DFT results

Within HSE06 on r²SCAN geometries, a Ga atom (bonded to 5 O; 3.93 Å from the defect) at interstitial H (charge -1; as a hydroxyl; nearest metals Ga at 2.4 Å, Ga at 2.5 Å, Ga at 2.8 Å, In at 2.9 Å and In at 3.2 Å) in amorphous In-Ga oxide (In:Ga = 1:2) (remark: such values missed their lab check; a learned potential made the glass; metals trap two of the electrons, and in HSE06 such forms are almost never as stable as charge +1; includes a lasting rearrangement of the glass) is found to have a ⁷¹Ga quadrupole coupling C_Q (eQV_zz/h) of 10.0 MHz.

A Ga atom (bonded to 5 O at 1.85 to 2.14 Å) in amorphous In-Ga-Zn oxide (In:Ga:Zn = 1:2:1) (defect-free, quenched sample 6) was studied in HSE06 on r²SCAN geometries (remark: such values missed their lab check; a learned potential made the glass), where its ⁷¹Ga quadrupole coupling C_Q (eQV_zz/h) equals 17.7 MHz.